Computed values

With r2SCAN meta-GGA, we obtain for crystalline ZnTe (F-43m) containing 6.25 P_Te impurities per hundred Te sites (1.1×10²¹ cm⁻³) (periodic array of neutral dopants, at the undoped r2SCAN+rVV10 lattice) (remark: not checked against measurements) a mean linear strain ε_lin if the fixed-cell constraint were released of -0.773 %, a ratio of linear lattice strain to dopant concentration, ε/N of -6.96 Å³ and a calculated strain-only band gap change ΔEg on doping of 0.119 eV. With rev-vdW-DF2, we obtain for Al(CH3)2Cl adsorbed on Al-terminated θ-CuAl2(001) precovered with 2.2 hfac per nm² (1.83 nm² cell, hfac: hexafluoroacetylacetonate) (remark: this method missed its lab check on clean surfaces; the layer rearranges into a lower form than its reference; the layer has a lower arrangement that the search missed; the search may have missed a lower arrangement of the layer) an adsorption energy E_ads (negative = bound) of -0.90 eV. With rev-vdW-DF2, we obtain for the band of the O-H stretch of OH bonded to Hf (the higher in wavenumber of 2 such; one mode per cell) at the reacting site before the step O-HfCl(OH)2* + H2O → O-Hf(OH)3* + HCl (earlier: HfCl4 binds at O-H and loses Cl as HCl, then H2O replaces the grafted group's Cl with OH, releasing HCl (twice)) on α-cristobalite SiO2(101) surface with 4.9 single silanol groups per nm² (1.6 nm² cell) (remark: not checked against measurements) an integrated IR absorption intensity per cell, polarised along the surface normal of 5.3 km/mol. With r²SCAN molecular dynamics, we obtain for the recoil ejection of HfF5 from the surface of rearranged form of amorphous HfO2 with F, then modified (O replaced by 2 F: 5.0 per nm²) (kick along the outward normal to the group HfF5 as a whole with ligands that it shared with its neighbours, which has 2 Hf-F and 4 F-Hf bonds to the surface and whose Hf lies 1.82 Å below the highest atom, 1.19 nm² cell at 0 K, one trajectory after a recoil of 7.741 eV, the departing fragment being the kicked atoms with any ligands that hung on them, less any that have broken away) (remark: may be off, as the trajectory didn't conserve energy well; a learned potential made the glass) a KE_⊥ of the departing fragment at 23.04 fs of 5.62 eV, a KE_⊥ of the departing fragment at 53.04 fs of 3.16 eV, a KE_⊥ of the departing fragment at 89.04 fs of 2.08 eV, a KE_⊥ of the departing fragment at 140.04 fs of 1.01 eV, a KE_⊥ of the departing fragment at 212.04 fs of 0.46 eV and a KE_⊥ of the departing fragment at 314.03 fs of 0.32 eV. Calculations on Gd on Si's site in HfSiO4 (space group I41/amd) (in the growth that favours it most, with chemical potentials relative to the elements of -8.08 eV for Gd and -7.1 eV for Si) with r²SCAN with HSE06 band edges (remark: not converged with the cell's size; the guest's 4f shell is frozen; not checked against measurements) yield a defect formation energy of the +3 charge state for EF at the valence band edge of 3.13 eV, a defect formation energy of the +2 charge state for EF at the valence band edge of 3.50 eV, a defect formation energy of the +1 charge state for EF at the valence band edge of 4.63 eV, a defect formation energy of the -1 charge state for EF at the valence band edge of 8.08 eV and a ΔHf (EF = E_VBM + Eg/2) of 4.46 eV. Calculations on interstitial N next to a vacancy of Al in Al4Ca (space group I4/mmm) (vacancy on the 4e Al site, in a hole beside the vacant site) with r2SCAN meta-GGA yield a relaxation volume V_rel calculated with a supercell of 180 lattice sites of -16.3 Å³, a distance from the point-defect atom to the closest aluminum atom of 1.88 angstrom and a separation between the N defect and the vacancy center of 3.62 angstrom. With LAK on r²SCAN geometries, we obtain for an H atom (neighbours Ga at 1.67 Å (which has 3 O), Ga at 1.90 Å (2 O); nearest O at 2.66 and 2.75 Å) at an O vacancy holding one H (charge 0; as H on metal; the missing O was bonded to 2 Ga and 1 Zn; nearest metals Ga at 2.1 Å, Ga at 2.5 Å, Zn at 2.7 Å, Ga at 3.4 Å and In at 3.4 Å) in low-density amorphous structure of InGaZnO4 at 5.24 grams per cubic centimetre (remark: a learned potential made the glass; this form is never the stable one in HSE06) a l = 0 component of the spin population in the atom's PAW augmentation sphere of 0.011 electrons. With HSE06 hybrid DFT, we obtain for a B dopant on a S site (BS) in CdI2-type HfS2 a (+3/+1) level relative to the valence band maximum of 1.12 eV and a (+3/+1) level's depth below the conduction band minimum of 0.75 eV. Calculations on an O atom (bonded to 1 In, 2 Ga and 1 Zn at 1.93 to 2.18 Å) in amorphous In-Ga-Zn oxide (In:Ga:Zn = 2:1:3) (defect-free, quenched sample 4) with HSE06 on r²SCAN geometries (remark: such values missed their lab check; a learned potential made the glass) yield an oxygen-17 quadrupolar coupling C_Q of -2.23 MHz. Calculations on an In atom (bonded to 5 O; 3.79 Å from the defect) at interstitial H (charge -1; as H on metal; nearest metals In at 1.9 Å, In at 2.0 Å, In at 2.9 Å, In at 3.1 Å and In at 3.3 Å) in amorphous In-Zn-O with In:Zn = 5:1 with LAK on r²SCAN geometries (remark: such values missed their lab check, which had only other elements; a learned potential made the glass; usually not the lowest form at this charge; includes a lasting rearrangement of the glass) yield a quadrupole coupling constant C_Q of ¹¹⁵In of 220 MHz. Calculations on a Li dopant on an Al site (LiAl) in cubic OsAl (space group #221) (rich limits set by the pure elements or spontaneous vacancies, ignoring other compounds) with optB86b-vdW on r²SCAN geometries (remark: not checked against measurements) yield a heat of solution of bulk lithium at the Os-rich limit of 1.42 eV and a heat of solution of bulk lithium at the Al-rich limit of 2.15 eV. Calculations on an O atom (bonded to 2 Ga and 1 Zn; 3.37 Å from the defect) at interstitial H (charge +1; as a hydroxyl; nearest metals Zn at 2.3 Å, Ga at 2.6 Å, Ga at 2.6 Å, Zn at 2.6 Å and Zn at 2.7 Å) in amorphous Ga-Zn-O with Ga:Zn = 1:1 with LAK on r²SCAN geometries (remark: such values missed their lab check; a learned potential made the glass) yield an oxygen-17 quadrupolar coupling C_Q of 4.13 MHz. With rev-vdW-DF2, we obtain for Al(CH3)2 adsorbed on the Al-terminated Al3Ta(110) surface precovered with 17.2 Al atoms/nm² (1.4 nm² cell) a shortest bond between an Al atom of the adsorbate and an Al atom of the surface of 2.84 angstrom, an intra-adsorbate Al–C bond length of 1.99 angstrom and an intra-adsorbate C–H bond length of 1.10 angstrom. Calculations on HfO2:(Sc,H) in the polar Pca2₁ phase, 6.25% cation-site Sc and 3.12% anion-site H (stress-free, one quasi-random Hf30Sc2O62H2 cell, single domain, axis 1 the long one and 3 along the polarization as counted from fluorite) with DFT (PBEsol) (remark: not checked against measurements) yield a piezoelectric tensor component e33 of -1.21 C/m², a piezoelectric tensor component e31 of -1.44 C/m², a piezoelectric tensor component e32 of -1.36 C/m², a piezoelectric tensor component e15 of -0.22 C/m² and a piezoelectric tensor component e24 of 0.59 C/m². With r2SCAN meta-GGA, we obtain for oxygen vacancy near the interface of germanium (110) with GeO2 (0.3 Å into the amorphous GeO2 from interface 1, at a site bonded to 2 Ge) (remark: one site in one model; shallow levels aren't counted) a thermodynamically stable charge state across the entire band gap of Ge of 0.00 e. With r²SCAN+rVV10, we obtain for rock-salt ZnO doped with 25 at.% Mn (cation basis) (stress-free, one quasi-random Zn36Mn12O48 cell) an effective CN of Zn of 6.0, an average bond length of Zn of 2.136 angstrom, an effective CN of Mn of 6.0, an average bond length of Mn of 2.181 angstrom, an effective CN of O of 6.0 and an average bond length of O of 2.147 angstrom. With rev-vdW-DF2, we obtain for SiH2CH3 adsorbed on Si-terminated CoSi2(111) precovered with 9.9 Cl per nm² (1.12 nm² cell) (remark: the surface itself rearranges; the layer rearranges into a higher form than its reference, and a lower one may exist; an adsorbed state may be short-lived; the layer has a lower arrangement that the search missed; may include a further rebuilding of the surface) a net Bader charge of the adsorbate of 0.28 e, a work function change upon adsorption, ΔΦ of -0.32 eV and a top harmonic vibrational frequency of the adsorbed species of 3071 cm⁻¹. Calculations on an O atom (bonded to 3 Ga; 2.94 Å from the defect) at an O vacancy holding one H (charge +1; as H on metal; the missing O was bonded to 3 Ga; nearest metals Ga at 1.7 Å, Ga at 1.9 Å, Ga at 2.4 Å, Ga at 3.6 Å and Ga at 3.8 Å) in amorphous In-Ga-Zn oxide (In:Ga:Zn = 1:4:1) with LAK on r²SCAN geometries (remark: such values missed their lab check; a learned potential made the glass) yield an oxygen-17 quadrupolar coupling C_Q of 3.84 MHz. With PBEsol ΔSCF on r²SCAN geometries, we obtain for a Cl–Si defect pair (ClO–SiZr) in monoclinic ZrO2 (charge +1, on the O site with 3 Zr at 2.05 to 2.16 Å, atom: Si with 5 O at 1.71 to 1.86 Å and 1 Cl at 2.32 Å, part of the defect) (remark: such values missed their lab check; the frozen core may make Si's shifts 10 to 20% too large) a Si 2p BE shift referenced to the silicon-on-zirconium defect with charge 0 of 0.34 eV. Calculations on Si on La's site next to Zr on La's site in hexagonal La2O3 (space group P-3m1) (charge +1, spin 1/2, about Cs symmetry, nucleus: Si with 4 O at 1.64 to 1.70 Å, 1 Zr at 3.09 Å and 2 La at 3.23 Å, part of the defect, 3.09 Å from the atom with the most spin) with PBEsol on HSE06 geometries (remark: this charge is never the stable one; the isotropic part lacks core polarization) yield an isotropic hyperfine constant a(²⁹Si) of -42.3 MHz and an axial component b of the ²⁹Si hyperfine tensor (A∥ = a + 2b) of -0.38 MHz. Calculations on a vanadium dopant on an Al site in cubic NiAl (space group #221) (rich limits set by the pure elements or spontaneous vacancies, ignoring other compounds) with optB86b-vdW on r²SCAN geometries (remark: not checked against measurements) yield a heat of solution of bulk vanadium at the Ni-rich limit of -0.04 eV and a heat of solution of bulk vanadium at the Al-rich limit of 1.03 eV. Calculations on the etch step CF3I(g) → CF3 (on 1 O) + I (on 2 Ga), with the surface's Ga-O formed, and Ga-O and Ga-O parted (CF3I breaking its C-I bond) on pristine β-Ga2O3(010) (1.37 nm² cell) with r²SCAN+rVV10 (remark: the surface is metastable, as it has a lower form; charges from the smooth valence density) yield a q_Bader(reacting Ga) at the TS of 1.76 e, a q_Bader(reacting O) at the TS of -1.18 e, a q_Bader(reacting C) at the TS of 2.26 e and a q_Bader(reacting I) at the TS of -0.18 e. Calculations on the reaction Zn-O + H2 → Zn-H + H-O of one molecule with one Zn-O bond in non-crystalline Zn2SiO4 (at one 2.01 Å bond picked for a low product, with the attacked Zn bonded to 5 O, and the leaving O to 1 Si and 2 Zn at angles of 95° and 140° to the bond) with rev-vdW-DF2 on r²SCAN+rVV10 geometries (remark: not checked against measurements; a learned potential made the glass; the search is unsure in glasses with a metal) yield an energy of the pre-reaction complex relative to the gas-phase molecule and the bare glass of -0.04 eV. With transition-state theory on r²SCAN+rVV10, we obtain for the reaction Si-O + H2S → Si-SH + H-O of one molecule with one Si-O bond in organosilica glass (SiCOH) with equimolar CH3 and Si (model composition Si22C22O33H66) (at one 1.63 Å bond picked as typical, with the attacked Si bonded to 3 O and 1 C, and the leaving O to 2 Si at an angle of 133° to the bond) (remark: not checked against measurements; the glass is a bond-switching model; rough, as the saddle's unstable mode wasn't resolved; no tunnelling or back reaction) a common logarithm of the preexponential factor A in s⁻¹ (T = 900 °C, zero-point contribution included) of 11.7.